Calculated properties

Compound & Space group & Case & Functional & Remark & Ideal tensile strength (first peak of the true stress) [GPa] & Engineering tensile strain at the peak stress [%] & Change in the ideal tensile strength from the pure host's [%] \\
\hline
Cu & Fm$\bar{3}$m, No. 225 & ordered alloy with gold at a site fraction x = 1/16 on the copper sublattice, neutral Cu15Au cell of symmetry Im-3m, in tension along [110], other stresses relaxed & DFT-PBEsol & not checked against measurements; earlier instabilities weren't tested & 5.08 & 7.5 & -10.5 \\
W & Im$\bar{3}$m, No. 229 & ordered alloy with manganese at a site fraction x = 1/16 on the tungsten sublattice, neutral W15Mn cell of symmetry Pm-3m, in tension along [100], other stresses relaxed & RPBE & not checked against measurements; earlier instabilities weren't tested & 24.8 & 15 & -9.6 \\